Simulation summary

## V2ZnN [P63/mmc, #194]
MACE-MPA-0 (machine-learned potential) results
volume: 11.6 Å³ per atom

## CdRh2Al [Fm-3m, #225]
DFT-HSE06 results
energy of formation: -0.73 eV per atom

## V2Co [I4/mcm, #140]
PET-OMat-S (machine-learned potential) results
bulk modulus: 203 GPa

## Cd4SSe3 [I-42m, #121]
DD-r2SCANH results
calculated smallest direct gap: 1.984 eV